Simulation summary

crystal; symmetry; theory; formation energy from the elements [eV per atom]
TbNiAl4Ge2; R-3m; r²SCAN; -0.6